Calculated properties

sapphire (aluminium oxide), interstitial Cu atom, charge +2, spin 1/2, about Ci symmetry, nucleus: Al with 6 O at 1.81 to 2.07 Å, 2.83 Å from the atom with the most spin, mean of 2 alike; HSE06 hybrid DFT (remark: the isotropic part lacks core polarization); isotropic ²⁷Al HFCC -2.21 MHz; axial part b of the aluminum-27 hyperfine interaction (A∥ = A_iso + 2b) 0.69 MHz
w-aluminum nitride, N self-interstitial paired with an interstitial H atom, charge -1, spin 1/2, about Cs symmetry, nucleus: Al with 4 N at 1.76 to 1.92 Å, 1.76 Å from the atom with the most spin; DD-PBE0 on HSE06 geometries (remark: this charge is never the stable one; the isotropic part lacks core polarization); isotropic ²⁷Al HFCC -26.2 MHz; axial part b of the aluminum-27 hyperfine interaction (A∥ = A_iso + 2b) 2.86 MHz